First-principles data

Compound, System, Theory, Remark, Result
α-cristobalite SiO2(101) with 4.9 single silanols per nm², "reaction O-Cr(acac)2* + H2O → O-Cr(OH)(acac)* + Hacac (co-reactant's ligand exchange; following O-H* + Cr(acac)3 → O-Cr(acac)2* + Hacac; the grafted Cr is bonded to one O and one OH of the surface), 1.63 nm² cell", transition-state theory on HSE06-D3(BJ)//r²SCAN+rVV10, r2SCAN+rVV10 missed its lab check on barriers; a lower path may exist; the products lie above the transition state; the saddle may be that of another motion, "log10(rate/s⁻¹) per free site from the gas at 1 Torr, 100 °C -3.9; log10(rate/s⁻¹) per free site from the gas at 1 Torr, 200 °C -2.8; log10(rate/s⁻¹) per free site from the gas at 1 Torr, 300 °C -2.0; log10(rate/s⁻¹) per free site from the gas at 1 Torr, 400 °C -1.5; log k (base 10, s⁻¹) referenced to the adsorbed state, T = 100 °C -2.8; log k (base 10, s⁻¹) referenced to the adsorbed state, T = 200 °C 0.4"
W(110) with a half-monolayer (2×1) array of O adatoms in 3-fold hollow positions, "reaction H2 → H* + H* (dissociative adsorption), 1.13 nm² cell", transition-state theory on RPBE//r²SCAN+rVV10, r2SCAN+rVV10 missed its lab check on barriers; a barrierless path may exist, "log10(rate/s⁻¹) per free site from the gas at 1 Torr, 100 °C 0.8; log10(rate/s⁻¹) per free site from the gas at 1 Torr, 200 °C 1.7; log10(rate/s⁻¹) per free site from the gas at 1 Torr, 300 °C 2.3; log10(rate/s⁻¹) per free site from the gas at 1 Torr, 400 °C 2.7"
clean GaAs(110) surface, "reaction NH2N(CH3)2(g) → NH2* + N(CH3)2* (dissociative adsorption; NH2 goes to the As atom and N(CH3)2 to the Ga atom) at two bonded surface atoms (bare Ga and bare As), 1.35 nm² cell", transition-state theory on RPBE//r²SCAN+rVV10, r2SCAN+rVV10 missed its lab check on barriers; a spin crossing wasn't calculated, "log10(rate/s⁻¹) per free site from the gas at 1 Torr, 400 °C -7.6; log10(rate/s⁻¹) per free site from the gas at 1 Torr, 550 °C -6.0; log10(rate/s⁻¹) per free site from the gas at 1 Torr, 700 °C -4.8; log k (base 10, s⁻¹) referenced to the adsorbed state, T = 400 °C 1.8; log k (base 10, s⁻¹) referenced to the adsorbed state, T = 550 °C 4.0; log k (base 10, s⁻¹) referenced to the adsorbed state, T = 700 °C 5.5"
β-Si3N4(0001) with respective NH2 and NH surface densities of 6.0 and 6.0 nm⁻², "reaction N-SiBr3* + NH3 → N-SiBr2(NH2)* + HBr (co-reactant's ligand exchange; following N-H* + SiBr4 → N-SiBr3* + HBr; the grafted Si is bonded to one NH of the surface), 1.50 nm² cell", transition-state theory on HSE06-D3(BJ)//r²SCAN+rVV10 with a ωB97M-V cluster correction, r2SCAN+rVV10 missed its lab check on barriers; the products lie above the transition state, log10(r/s⁻¹) per free site from the gas at 1 Torr and 100 °C -0.9; log10(r/s⁻¹) per free site from the gas at 1 Torr and 200 °C -0.2; log10(r/s⁻¹) per free site from the gas at 1 Torr and 300 °C 0.3; log10(r/s⁻¹) per free site from the gas at 1 Torr and 400 °C 0.6; decadic logarithm of the unimolecular rate constant (s⁻¹) for reaction of the adsorbed complex at 100 °C 7.5; decadic logarithm of the unimolecular rate constant (s⁻¹) for reaction of the adsorbed complex at 200 °C 8.9
"strained Si0.25Ge0.75(001)-(2×1):H, lattice-matched in plane to Si (−3.0%), with the reaction site excluded from the H coverage", "reaction Ge2H6(g) → GeH3* + GeH3* (dissociative adsorption) at the two atoms of one dimer (bare Si and bare Si), 2.36 nm² cell", transition-state theory on rev-vdW-DF2//r²SCAN+rVV10, r2SCAN+rVV10 missed its lab check on barriers; a lower path may exist; one random arrangement of the alloy, "log10(rate/s⁻¹) per free site from the gas at 1 Torr, 300 °C -0.5; log10(rate/s⁻¹) per free site from the gas at 1 Torr, 400 °C -0.2; log10(rate/s⁻¹) per free site from the gas at 1 Torr, 500 °C 0.0; log k (base 10, s⁻¹) referenced to the adsorbed state, T = 300 °C 6.7; log k (base 10, s⁻¹) referenced to the adsorbed state, T = 400 °C 7.5; log k (base 10, s⁻¹) referenced to the adsorbed state, T = 500 °C 8.1"
"H-terminated diamond(100)-(2×1), one H per dimer atom", "etch step (*C)2(*CH)CH + CF3(g) → (*C)2(*CH)C• + CHF3(g) (CF3• taking H), 1.01 nm² cell", transition-state theory on HSE06-D3(BJ)//r²SCAN+rVV10 with a CCSD(T) cluster correction, this method missed its lab check on barriers; semilocal DFT tends to lower or remove radicals' barriers, log10(r/s⁻¹) for barrier crossing per vacant site from the gas at 1 Torr and 25 °C -1.6; log10(r/s⁻¹) for barrier crossing per vacant site from the gas at 1 Torr and 250 °C 0.2; log10(r/s⁻¹) for barrier crossing per vacant site from the gas at 1 Torr and 600 °C 1.5; decadic logarithm of the barrier-crossing rate constant in s⁻¹ from the adsorbed state at 25 °C 7.2
Ge(001)-(2×1) with all other surface sites capped by H, "reaction SiCl4(g) → SiCl3* + Cl* (dissociative adsorption; SiCl3 goes to the Ge atom and Cl to the Sn atom) at neighbouring atoms of two dimers in one row (bare Ge and bare Sn), 2.56 nm² cell", transition-state theory on HSE06-D3(BJ)//r²SCAN+rVV10, r2SCAN+rVV10 missed its lab check on barriers; a lower path may exist, "log10(rate/s⁻¹) per free site from the gas at 1 Torr, 300 °C 1.5; log10(rate/s⁻¹) per free site from the gas at 1 Torr, 400 °C 1.6; log10(rate/s⁻¹) per free site from the gas at 1 Torr, 500 °C 1.6; log k (base 10, s⁻¹) referenced to the adsorbed state, T = 300 °C 7.2; log k (base 10, s⁻¹) referenced to the adsorbed state, T = 400 °C 7.9; log k (base 10, s⁻¹) referenced to the adsorbed state, T = 500 °C 8.5"
clean GaN(0001)-2×2 with Ga adatoms, "reaction NH2N(CH3)2(g) → NH2* + N(CH3)2* (dissociative adsorption; NH2 goes to the Ga rest atom and N(CH3)2 to the Ga adatom) at an adatom and the nearest rest atom (bare Ga and bare Ga), 1.05 nm² cell", transition-state theory on rev-vdW-DF2//r²SCAN+rVV10, r2SCAN+rVV10 missed its lab check on barriers, "log10(rate/s⁻¹) per free site from the gas at 1 Torr, 700 °C 4.1; log10(rate/s⁻¹) per free site from the gas at 1 Torr, 900 °C 3.7; log10(rate/s⁻¹) per free site from the gas at 1 Torr, 1100 °C 3.5; log k (base 10, s⁻¹) referenced to the adsorbed state, T = 700 °C 9.5; log k (base 10, s⁻¹) referenced to the adsorbed state, T = 900 °C 10.2; log k (base 10, s⁻¹) referenced to the adsorbed state, T = 1100 °C 10.7"
OH-covered a-Ta2O5 with 4.7 OH nm⁻², "reaction O-AlMe(OiPr)* + H2O → O-Al(OH)(OiPr)* + CH4 (co-reactant's ligand exchange; following O-H* + AlMe2(OiPr) → O-AlMe(OiPr)* + CH4; the grafted Al is bonded to one O and one OH of the surface), 1.27 nm² cell", transition-state theory on rev-vdW-DF2//r²SCAN+rVV10, r2SCAN+rVV10 missed its lab check on barriers; one patch of a glass that a learned potential made, "log10(rate/s⁻¹) per free site from the gas at 1 Torr, 100 °C -1.2; log10(rate/s⁻¹) per free site from the gas at 1 Torr, 200 °C -0.5; log10(rate/s⁻¹) per free site from the gas at 1 Torr, 300 °C -0.1; log10(rate/s⁻¹) per free site from the gas at 1 Torr, 400 °C 0.2; log k (base 10, s⁻¹) referenced to the adsorbed state, T = 100 °C 1.1; log k (base 10, s⁻¹) referenced to the adsorbed state, T = 200 °C 3.5"
clean InN(11-20) surface, "reaction NH3(g) → NH2* + H* (dissociative adsorption; NH2 goes to the In atom and H to the N atom) at two bonded surface atoms (bare In and bare N), 1.40 nm² cell", transition-state theory on rev-vdW-DF2//r²SCAN+rVV10, r2SCAN+rVV10 missed its lab check on barriers, "log10(rate/s⁻¹) per free site from the gas at 1 Torr, 400 °C 4.2; log10(rate/s⁻¹) per free site from the gas at 1 Torr, 550 °C 3.9; log10(rate/s⁻¹) per free site from the gas at 1 Torr, 700 °C 3.8; log k (base 10, s⁻¹) referenced to the adsorbed state, T = 400 °C 5.3; log k (base 10, s⁻¹) referenced to the adsorbed state, T = 550 °C 6.8; log k (base 10, s⁻¹) referenced to the adsorbed state, T = 700 °C 7.8"
hydroxylated rutile SnO2(110) with 4.7 on-top OH and 4.7 bridging OH per square nanometre, "reaction O-GaCl2* + H2O → O-GaCl(OH)* + HCl (co-reactant's ligand exchange; following O-H* + GaCl3 → O-GaCl2* + HCl; the grafted Ga is bonded to one O and one OH of the surface), 1.29 nm² cell", transition-state theory on r²SCAN+rVV10, this method missed its lab check on barriers; sensitive to the slab's thickness; the products lie above the transition state, "log10(rate/s⁻¹) per free site from the gas at 1 Torr, 100 °C 1.1; log10(rate/s⁻¹) per free site from the gas at 1 Torr, 200 °C 1.4; log10(rate/s⁻¹) per free site from the gas at 1 Torr, 300 °C 1.5; log10(rate/s⁻¹) per free site from the gas at 1 Torr, 400 °C 1.6; log k (base 10, s⁻¹) referenced to the adsorbed state, T = 100 °C 1.8; log k (base 10, s⁻¹) referenced to the adsorbed state, T = 200 °C 4.1"
Si(100)-(2×1) with a monolayer of hydrogen (one H on every dimerized Si), "reaction Si-H* + WCl5 → Si-WCl4* + HCl (ligand exchange on a hydrogen-ended surface), 1.18 nm² cell", transition-state theory on RPBE//r²SCAN+rVV10, not checked against measurements, log10(r/s⁻¹) per free site from the gas at 1 Torr and 100 °C -23.2; log10(r/s⁻¹) per free site from the gas at 1 Torr and 200 °C -18.3; log10(r/s⁻¹) per free site from the gas at 1 Torr and 300 °C -15.0; log10(r/s⁻¹) per free site from the gas at 1 Torr and 400 °C -12.7
"Si0.5Ge0.5(100)-(2×1), with one H on each dimer atom", "etch step (*Ge)(*Si)(*SiH)GeH + HCl(g) → (*Ge)(*Si)GeHCl + *SiH2 (HCl breaking the Ge-Si dimer bond), at the Ge that starts bonded to H at 1.54, Si at 2.40, Si at 2.46 and Ge at 2.44 Å, whose 2.46 Å bond breaks, 1.22 nm² cell", transition-state theory on HSE06-D3(BJ)//r²SCAN+rVV10, r2SCAN+rVV10 missed its lab check on barriers; a lower path may exist; one random arrangement of the alloy, log10(r/s⁻¹) for barrier crossing per vacant site from the gas at 1 Torr and 25 °C -19.0; log10(r/s⁻¹) for barrier crossing per vacant site from the gas at 1 Torr and 250 °C -9.5; log10(r/s⁻¹) for barrier crossing per vacant site from the gas at 1 Torr and 600 °C -4.3; decadic logarithm of the barrier-crossing rate constant in s⁻¹ from the adsorbed state at 25 °C -13.9; decadic logarithm of the barrier-crossing rate constant in s⁻¹ from the adsorbed state at 250 °C -2.8
amorphous InGaZnO4 with 6.9 OH per nm², "reaction O-MoF5* + H2O → O-MoF4(OH)* + HF (co-reactant's ligand exchange; following O-H* + MoF6 → O-MoF5* + HF; the grafted Mo is bonded to one O and one OH of the surface), 1.16 nm² cell", transition-state theory on rev-vdW-DF2//r²SCAN+rVV10, r2SCAN+rVV10 missed its lab check on barriers; a higher saddle may lie on the way; one patch of a glass that a learned potential made; the products lie above the transition state; the saddle may be that of another motion, "log10(rate/s⁻¹) per free site from the gas at 1 Torr, 400 °C 4.8; log k (base 10, s⁻¹) referenced to the adsorbed state, T = 100 °C 6.9; log k (base 10, s⁻¹) referenced to the adsorbed state, T = 200 °C 8.3; log k (base 10, s⁻¹) referenced to the adsorbed state, T = 300 °C 9.3; log k (base 10, s⁻¹) referenced to the adsorbed state, T = 400 °C 9.9"
clean AlSb(110) surface, "reaction Al(CH3)3(g) → Al(CH3)2* + CH3* (dissociative adsorption; Al(CH3)2 goes to the Sb atom and CH3 to the Al atom) at two bonded surface atoms (bare Al and bare Sb), 1.61 nm² cell", transition-state theory on RPBE//r²SCAN+rVV10, r2SCAN+rVV10 missed its lab check on barriers, "log10(rate/s⁻¹) per free site from the gas at 1 Torr, 700 °C 0.6"
"otherwise clean GaN(10-10), with one Si atom in the nearest like top site that isn't bonded to the site", "reaction NH3(g) + CH3* → NH2* + CH4(g) (exchange with a surface group; the molecule's H atom bonds to the surface group's C atom, and the rest of the molecule stays on the surface) at a surface Ga atom, a neighbouring N bears H, 1.32 nm² cell", transition-state theory on rev-vdW-DF2//r²SCAN+rVV10, not checked against measurements; a barrierless path may exist; its electronic state is in doubt, "log10(rate/s⁻¹) per free site from the gas at 1 Torr, 1100 °C 4.5; log k (base 10, s⁻¹) referenced to the adsorbed state, T = 700 °C 8.3; log k (base 10, s⁻¹) referenced to the adsorbed state, T = 900 °C 9.1; log k (base 10, s⁻¹) referenced to the adsorbed state, T = 1100 °C 9.8"